Simulation summary

Be2 Mo1 N5 Si2 in P3m1 (transition: Curie) was studied in r2SCAN linear response, mean field, where its T_C^MFA (linear response) equals 540 K.
Dy1 Ge2 Ir4 in P4_2/mnm was studied in PBE, where its density equals 15.26 g/cm³, its energy above the lowest-energy combination of other phases equals 40 meV atom⁻¹ and its N(E_F) equals 0.50 per eV per atom.
As1 Be1 Cu1 in P4/nmm was studied in r2SCAN, where its enthalpy of formation equals -0.04 eV per atom.
Ca1 F6 Pb2 in P-3m1 was studied in HSE06, where its theoretical bandgap equals 5.95 eV.
Au1 Cs1 Cu2 F8 in C2/m was studied in r2SCAN, where its atomic volume equals 15.0 Å3/atom.
Within rev-vdW-DF2, O1 Rb2 in R-3m is found to have a theoretical monolayer E_g,dir − E_g of 0.30 eV, a depth of the highest occupied state below the vacuum level in an isolated layer of 1.87 eV, a vacuum-level shift from one side of a freestanding layer to the other of 0.00 eV, a theoretical E_g(monolayer) − E_g(bulk) of -0.42 eV and an areal magnetization of an isolated monolayer of 0 μB per nm².
Within r2SCAN, Al3 C4 Er2 in P6_3/mmc is found to have a B_0 of 164 GPa.
Within r2SCAN+rVV10, Bi1 Cl1 Cs4 in I4_1/amd is found to have a density of 3.94 g/cm³, an energy above the lowest-energy combination of other phases of 88 meV atom⁻¹ and an E_coh per atom of 2.21 eV per atom.
Within HSE06, defect chalcopyrite Hg2SnSe4 is found to have a net magnetization of 0.00 μB per atom.
Cl2 Pd1 in P2_1/c was studied in r2SCAN+rVV10, where its theoretical bandgap equals 0.59 eV.
As2 Cs1 S2 Y3 in R-3m was studied in r2SCAN, where its atomic volume equals 27.0 Å3/atom.
Ba1 Ge1 H3 in C2 was studied in HSE06, where its atomic volume equals 17.8 Å3/atom.
MgIn2SiP4 in Pmn21 (gap: HSE06, wavelength: 589, thickness: 500) was studied in r2SCAN with independent particles and HSE06's gap, where absorption reaches 1 per μm (remark: by direct transitions alone, 0.13 eV above the indirect gap), where its absorption onset (α = 1 μm⁻¹) equals 2.53 eV.
Ge2 La1 Mn1 Zn1 in I-4m2 was studied in r2SCAN, where its net magnetization equals 0.73 μB per atom.
Within DD-r2SCANH with spin-orbit coupling, Ba2BiNbO6 in R-3 is found to have a DD-r2SCANH minimum direct gap minus fundamental gap of 0.03 eV.
Within r2SCAN, Al1 Ca1 Zn1 in P6_3/mmc is found to have an atomic volume of 21.8 Å3/atom.